Simulation summary

- an O vacancy with added NH near the interface of amorphous Al2O3 on amorphous In3GaZn2O8, 0.4 Å into the amorphous In3GaZn2O8 from interface 1: HISS (remark: one site in one model; a lower structure may be missing; includes a wider rearrangement of the stack; not checked against measurements) binding energy relative to an isolated NH radical (positive if bound) with the Fermi level at the valence band maximum of amorphous In3GaZn2O8 4.70 eV, binding energy relative to an isolated NH radical (positive if bound) with the Fermi level at midgap of amorphous In3GaZn2O8 2.43 eV
- atomic hydrogen adsorbed on molybdenum (110) with bromine preadsorbed at 5.3 atoms/nm², 1.12 nm² cell: rev-vdW-DF2 (remark: this method missed its lab check on clean surfaces) formation energy relative to H2(g) -0.58 eV, coverage-induced change in adsorption energy from the clean surface (positive if weaker) 0.12 eV
- gas-phase dissociative electron attachment e⁻ + GaEt2Cl → GaEtCl + C2H5⁻: PBE0-D3(BJ)//ωB97X-D3(BJ) (remark: not checked against measurements) thermodynamic threshold energy at 0 K 3.20 eV
- a parallel bilayer of Bi2Se3 on InSe in AbbA AbCaB stacking, sites lettered from the bottom, anions in capitals, strained to a common lattice: r2SCAN+rVV10 (remark: not checked against measurements) energy relative to AbbA BcAbC stacking 95.12 meV per unit cell, vdW gap d_vdW (atomic plane to atomic plane) 3.787 Å, dipole potential step (upper vacuum relative to lower vacuum) -26.6 mV
- amorphous InGaZnO4, Zn atom (bonded to 4 O; 2.76 Å from the defect) at interstitial H (charge +1; as a hydroxyl; nearest metals Zn at 2.3 Å, In at 2.5 Å, Zn at 2.6 Å, Ga at 2.6 Å and Zn at 2.8 Å): r2SCAN meta-GGA (remark: such values missed their lab check; a learned potential made the glass; the sign means little, as η is near 1) C_Q (e²qQ/h) of ⁶⁷Zn -18.4 MHz, quadrupolar asymmetry 0.99
- CuAu-I ordered As2GaIn, chlorine at an interstitial site, an ordered alloy, in the lowest form on its migration path: HSE06 hybrid DFT (remark: a rival form or path lies close; not checked against measurements) relaxation volume ΔV_rel of the +1 charge state, Fermi energy at the valence band edge 26.6 Å³, Ω_rel for q = +1 with EF at the conduction-band minimum 43.2 Å³
- 4H-CSi (P63mc), carbon-site boron next to carbon-site fluorine, 4H polytype, charge +2, Cs symmetry, local vibrational mode: the highest of 2, mainly a stretch of Si-B: r2SCAN meta-GGA (remark: may lie within the host's longitudinal optical band) change in harmonic wavenumber when the defect's boron-11 atom is replaced by boron-10 32.2 cm^-1, Δω_harm (²⁸Si→³⁰Si, one Si at 1.84 Å from defect B) -4.3 cm^-1
- Ir(501) (Fm-3m), unreconstructed, vicinal to (100): DFT (PBEsol) (remark: not checked against measurements) E_vac − EF 5.4 eV; vs observed: Ir (fcc, Fm-3m): work function 5.3 eV (polycrystal)
- MoCl adsorbate on the Si termination of hexagonal MoSi2(10-11): optB88-vdW//rev-vdW-DF2 (remark: the same calculation in rev-vdW-DF2 missed its lab check) formation energy relative to Mo(s), HCl(g) and H2(g) -1.11 eV
- AlN, aluminum-site boron next to an aluminum vacancy, charge 0, spin 3/2, about C1 symmetry, nucleus: N with 3 Al at 1.86 to 1.88 Å, 3.76 Å from the atom with the most spin: r2SCAN on HSE06 geometries (remark: in a test radical the isotropic part was over 25% off the all-electron value) isotropic ¹⁴N hfcc 15.8 MHz, ¹⁴N dipolar HFCC A_dip (A∥ = A_iso + 2A_dip) 10.2 MHz
- amorphous SiO2 with 4.1 F per nm², Al atom (in CH3AlCl; bonded to C and Cl, and to 2 O of the surface) of reacted AlMe2Cl (split into CH3AlCl (on O) and CH3 (on Si)), coverage 0.69 per nm²: HSE06 ΔSCF on r2SCAN+rVV10 geometries (remark: its lab check passed, but had no case like this; one small patch, and a learned potential made the glass; the surface is metastable, as it has a lower form; its calibration, in a metal, may not carry over; other products may be lower) Al 2p3/2 binding energy (referenced to the vacuum level of the adsorbate-free surface, calibrated to one measured line) 80.40 eV
- hafnon (HfO4Si), hafnium vacancy, charge -3, spin 1/2, about Cs symmetry, nucleus: Hf with 8 O at 2.11 to 2.26 Å, 4.56 Å from the atom with the most spin: r2SCAN on HSE06 geometries (remark: this charge is never the stable one) site spin magnetisation (Voronoi-cell integration) -0.001 electrons
- RhCl(CO)2* dissociation to Rh(CO)2* + Cl* on the RhAl(110) surface exposing both Al and Rh: harmonic transition-state theory on optB88-vdW//rev-vdW-DF2 (remark: the same calculation in rev-vdW-DF2 missed its lab check on barriers; it probably has a faster way to split; no saddle was found on the path) log10 of the rate constant of the forward reaction in s⁻¹ at 200 °C 12.1, log10 of the rate constant of the forward reaction in s⁻¹ at 300 °C 12.4, log10 of the rate constant of the forward reaction in s⁻¹ at 400 °C 12.7, log₁₀(k_−1/s⁻¹), reverse step, per site with θ = 1 for each reacting adsorbate, T = 300 °C 5.6, log₁₀ of the surface reaction probability per collision from the gas phase at 300 °C 0.0
- dissociative electron ionisation of an isolated Al(O2CH)2 molecule into Al(O2CH)⁺, neutral O2CH and 2 outgoing electrons: B2GP-PLYP-D3(BJ)//ωB97X-D3(BJ) (remark: not checked against measurements) thermodynamic threshold energy at 0 K 12.23 eV
- diamond cubic Si (Fd-3m), interstitial Mg, net spin 0 μB at charge +2 and 1 μB at charge +1: HISS + one-dimensional multiphonon theory with HSE06 coupling (remark: depends on the cell's size; from an extrapolated curve; other routes probably dominate; such values missed their lab check badly, and real capture can be far faster) σn (direct multiphonon, 300 K, q = +2) 7.6e-22 cm²
- aqueous cleavage of the Si-O bond of SiF2-O in the ring SiF2O(SiH2O) (a cluster model of strained SiO2) by acid hydrolysis with H3O⁺, 3 further explicit waters, etchant at 1 mol/L, associative path: DLPNO-CCSD(T)/CBS//B3LYP-D4 plus ωB97M-V/SMD solvation (remark: this method missed its lab check; no saddle was found, so a constrained structure stands in for it; probably too high, as the hydronium must stay beside the bond) G_rel of the 1st TS (forming Si–O bond, 25 °C, zero at separated reactants) 38.1 kJ mol⁻¹
- dissociation of H from adsorbed AlH2(N(CH3)2), leaving AlH(N(CH3)2)* with H* also adsorbed, on the Al/Ni-terminated (110) facet of NiAl: optB88-vdW//rev-vdW-DF2 (remark: the same calculation in rev-vdW-DF2 missed its lab check) activation energy (Ea) relative to the adsorbed reactant state 0.17 eV, transition-state energy relative to the gas-phase reactant -2.18 eV
- SnF2 → SnF + F (gas phase): CCSD(T)//ωB97X-D3(BJ) (remark: not checked against measurements) bond dissociation energy (BDE) at 0 K 5.26 eV
- gas-phase reaction PdCp(allyl) + NH3 → Pd(allyl)(NH2) + CpH: PBE0-D3(BJ) imaginary frequency of the transition state (absolute value) 531 cm^-1, length of the N-H bond being cleaved at the first-order saddle point 1.570 Å, length of the Pd-C bond being cleaved at the first-order saddle point 3.134 Å, internuclear distance of the partially formed C-H bond in the activated complex 1.218 Å, internuclear distance of the partially formed Pd-N bond in the activated complex 2.050 Å
- Zn–Y pair (neutral atoms, isolated), lowest electronic state found, head-on collision, by centre-of-mass energy: scalar-relativistic PBE0 (remark: not checked against measurements) r_min at 1 eV 2.248 Å, r_min at 3 eV 1.989 Å, r_min at 10 eV 1.658 Å, r_min at 30 eV 1.357 Å, r_min at 100 eV 1.058 Å, r_min at 300 eV 0.818 Å
- polar orthorhombic (Pca21) HfO2 with Gd on 6.25% of the cation sites and compensating vacancies on 1.56% of the O sites, (111) film at +3% biaxial strain, one quasi-random Hf30Gd2O63 cell, single domain, axis 1 the long one and 3 along the polarization as counted from fluorite: r2SCAN+rVV10 elastic constant C33 without internal-strain relaxation 421 GPa
- the reaction RuH2(PF3)4(g) + Al(CH3)3(g) → RuAl(s) + 4 PF3(g) + 1/2 C2H6(g) + 2 CH4(g): optB88-vdW//rev-vdW-DF2 (remark: this method missed its lab check, putting depositions too far uphill) ΔE_elec of reaction -0.66 eV, Gibbs reaction energy at 200 °C, all gases at 1 bar each -3.59 eV, Gibbs reaction energy at 300 °C, all gases at 1 bar each -4.18 eV, Gibbs reaction energy at 400 °C, all gases at 1 bar each -4.76 eV
- A-La2O3, lanthanum-site aluminum, charge +1, spin 1/2, about Cs symmetry, nucleus: O with 5 La at 2.67 to 2.80 Å and 4 O at 2.96 to 3.01 Å, with the most spin: r2SCAN on HSE06 geometries (remark: in a test radical the isotropic part was over 25% off the all-electron value) isotropic hyperfine interaction with the oxygen-17 nucleus -88.2 MHz, electron–nuclear dipolar coupling constant T for ¹⁷O (A∥ = A_iso + 2T) -114 MHz
- Ca-Zr co-doped wurtzite AlN with 16.7% Ca and 16.7% Zr on the cation sites, (0001) film at +3% biaxial strain, one quasi-random Al32Ca8Zr8N48 cell, single domain: r2SCAN+rVV10 (remark: this method missed its lab check) d33,f along the film normal 14.88 pm/V
- an N vacancy near the interface of Si2N2O on Si(001), 1.7 Å into the amorphous Si2N2O from interface 2, at a site bonded to 3 Si: TASK (remark: one site in one model; a nearby site is lower; a lower state of another sort isn't counted; the same calculation in HSE06 missed its lab check) U_eff = E(q+1) + E(q−1) − 2E(q) at q = 0 0.87 eV
- amorphous Al2O3 surface with an OH density of 7.2 nm⁻², reaction O-H* + MoO2Cl2 → O-MoO2Cl* + HCl at a full inhibitor layer of CF3C2H4SH (bound by CF3C2H4SH + OH* → C3H4SF3* + H2O; 2.7 per nm²), 1.11 nm² cell: HSE06-D3(BJ)//r2SCAN+rVV10 (remark: not checked against measurements; an unconfirmed saddle; one patch of a glass that a learned potential made; the slab has a lower form) ΔE‡ relative to the separated reactants -0.02 eV, activation barrier relative to the adsorbed state 1.47 eV
- amorphous In-Ga-Zn-O (In:Ga:Zn = 1:3:6), Zn atom (bonded to 4 O; to 5 O without the defect; 2.88 Å from the defect) at an O vacancy holding one H (charge -1; as H on metal; the missing O was bonded to 2 Ga and 2 Zn; nearest metals Ga at 1.8 Å, Ga at 2.2 Å, Zn at 2.4 Å, Zn at 2.6 Å and Zn at 2.9 Å): HSE06 on r2SCAN geometries (remark: such values missed their lab check; a learned potential made the glass; metals trap two of the electrons, and in HSE06 such forms are almost never as stable as charge +1) C_Q (e²qQ/h) of ⁶⁷Zn 34.0 MHz
- β-Ga2O3 (C2/m), gallium-site rhenium, on the 4i site with 6 O neighbours at a mean 2.00 Å, with the pure elements as reservoirs: rev-vdW-DF2 with HSE06 band edges (remark: not checked against measurements) midgap formation energy 1.93 eV, stable charge state q at midgap EF 2 e
- baddeleyite-type HfO2, oxygen-site fluorine next to hydrogen at an interstitial site, on the O site with 3 Hf neighbours at a mean 2.08 Å, net spin 0 μB at charge +2 and 1 μB at charge +1: HISS (remark: one charge is never the lowest (negative U); the pair isn't bound at some charges; from an extrapolated curve; such barriers missed their lab check, and real ones can be far lower) classical barrier to electron trapping by the defect in charge state +2, from configuration-coordinate curves 0.07 eV, Marcus electron-capture barrier, q = +2 0.08 eV
- an adlayer of NH on Si-terminated C49-TiSi2(021) (axes a < c < b), 1.36 nm² cell: r2SCAN+rVV10//rev-vdW-DF2 (remark: not checked against measurements; the surface itself rearranges; lies above a mixture of thinner and denser layers in rev-vdW-DF2) ΔEf per adsorbate at 9.6 nm^-2 vs. NH3(g) and H2(g), mean -0.56 eV, ΔEf per adsorbate at 11.1 nm^-2 vs. NH3(g) and H2(g), mean -0.52 eV
- interstitial H in amorphous In-Ga oxide (In:Ga = 2:1), 180-atom sample no. 2, Fermi level at the conduction band minimum, against ½H2: HSE06 hybrid DFT (remark: a learned potential made the glass; the activation energy is too high, to judge by measurements) E_form,min + E_mig (long-range), charge +1 0.11 eV
- gas-phase protolysis Pt(MeCp)(CH3)3 + HCOOH → Pt(HCOO)(MeCp)(CH3)2 + CH4: r2SCAN-D4//ωB97X-D3(BJ) (remark: the same calculation in ωB97M-V missed its lab check on activation energies) TS enthalpy at 298 K relative to separated reactants (singlet pathway, step 1 of 2) 125.8 kJ mol⁻¹